Computed values

crystal, symmetry, functional, remark, result
BaSO3, P21/m, PBEsol, -, "Hill shear modulus 28.48 GPa; Hill-averaged Young's modulus 72.91 GPa; Hill-averaged Poisson ratio 0.280; longitudinal acoustic velocity (polycrystalline average) 4.532 km s⁻¹; speed of sound (shear waves, polycrystal) 2.506 km s⁻¹"
Pb6Se5, "C2/m, no. 12", PET-OMat-S (machine-learned potential), -, "Hill shear modulus 14.14 GPa; Hill-averaged Young's modulus 36.80 GPa; ω_max(Γ) of the simulation cell 137.7 cm^-1; Hill-averaged Poisson ratio 0.301; longitudinal acoustic velocity (polycrystalline average) 2.501 km s⁻¹; speed of sound (shear waves, polycrystal) 1.334 km s⁻¹"
SrO4, C2/c, MACE-MPA-0 (machine-learned potential), doubtful: it relaxed to a cell whose proportions differ from the given one's by over 8%, "Hill shear modulus 17.50 GPa; Hill-averaged Young's modulus 47.19 GPa; ω_max(Γ) of the simulation cell 1140 cm^-1; Hill-averaged Poisson ratio 0.348; longitudinal acoustic velocity (polycrystalline average) 4.405 km s⁻¹; speed of sound (shear waves, polycrystal) 2.124 km s⁻¹"
Mg3SSeTe, "Imm2, no. 44", PBEsol, -, "Hill shear modulus 14.00 GPa; Hill-averaged Young's modulus 38.11 GPa; Hill-averaged Poisson ratio 0.362; longitudinal acoustic velocity (polycrystalline average) 4.498 km s⁻¹; speed of sound (shear waves, polycrystal) 2.094 km s⁻¹"
B3N2P, "I-4m2, no. 119", GFN1-xTB (tight binding), -, Hill shear modulus 231.2 GPa; Hill-averaged Young's modulus 542.7 GPa; elastic modulus C11 621.3 GPa; elastic modulus C12 54.79 GPa; elastic modulus C13 151.3 GPa
Br3CaPZn2, "Pm, no. 6", PET-OMAD-S+D3(BJ) (machine-learned potential), -, "Hill shear modulus 9.09 GPa; Hill-averaged Young's modulus 25.14 GPa; Hill-averaged Poisson ratio 0.383; longitudinal acoustic velocity (polycrystalline average) 3.384 km s⁻¹; speed of sound (shear waves, polycrystal) 1.473 km s⁻¹; elastic Debye temperature θ_D 169.4 K"
GeSi8Sn, "Cm, no. 8", PET-OMat-S (machine-learned potential), -, Hill shear modulus 51.15 GPa; Hill-averaged Young's modulus 125.4 GPa; ω_max(Γ) of the simulation cell 485.7 cm^-1; excess enthalpy over a mechanical mixture of C2/m GeSi4 and C2/m SnSi4 5.221 meV/atom; Hill-averaged Poisson ratio 0.226; H_V (empirical estimate) 7.723 GPa
NaCuSe, P-6m2, vdW-DF, -, Hill shear modulus 15.99 GPa; Hill-averaged Young's modulus 41.80 GPa; elastic modulus C11 95.95 GPa; elastic modulus C12 48.27 GPa; elastic modulus C13 7.27 GPa; elastic modulus C33 46.32 GPa
CsH2I4Rb, "I422, no. 97", vdW-DF3-opt2, -, Hill shear modulus 4.30 GPa; Hill-averaged Young's modulus 11.39 GPa; elastic modulus C11 19.41 GPa; elastic modulus C12 11.00 GPa; elastic modulus C13 7.55 GPa
O4SiSn, "Pnc2, no. 30", rigid-ion Morse (force field), -, "Hill shear modulus 106.8 GPa; Hill-averaged Young's modulus 266.3 GPa; Hill-averaged Poisson ratio 0.247; longitudinal acoustic velocity (polycrystalline average) 7.574 km s⁻¹; speed of sound (shear waves, polycrystal) 4.388 km s⁻¹; elastic Debye temperature θ_D 661.6 K"
NScSnTi, "P-6m2, no. 187", SevenNet-0 (machine-learned potential), -, Hill shear modulus 43.31 GPa; Hill-averaged Young's modulus 117.9 GPa; elastic modulus C11 215.8 GPa; elastic modulus C12 128.2 GPa; elastic modulus C13 104.6 GPa; elastic modulus C33 183.0 GPa
Ba3GeO5, "P-43m, no. 215", MACE-MPA-0 (machine-learned potential), -, Hill shear modulus 24.61 GPa; Hill-averaged Young's modulus 65.85 GPa; elastic modulus C11 91.46 GPa; elastic modulus C12 55.81 GPa; elastic modulus C44 30.55 GPa; Hill-averaged Poisson ratio 0.338